DFT results

## vacuum-separated Hf0.5Zr0.5O2 (101) slab containing 6 cation planes and constructed from the tetragonal structure (space group P42/nmc), indexed on a 3.6 × 3.6 × 5.2 Å cell, Hf and Zr in alternate planes, bare, doped with 1 N for O and 1 F for O per 45 Å² cell, dopants in the middle layers
one-shot HSE06 on r2SCAN+rVV10 orbitals and geometries results
remark: not checked against measurements; the doped film is only metastable; the k-mesh can miss a band edge
ionisation energy (face with the higher vacuum level): 7.85 eV
ionisation energy (face with the lower vacuum level): 7.69 eV
electron affinity (face with the higher vacuum level): 2.31 eV
electron affinity (face with the lower vacuum level): 2.15 eV
calculated band gap (counting any surface states): 5.5 eV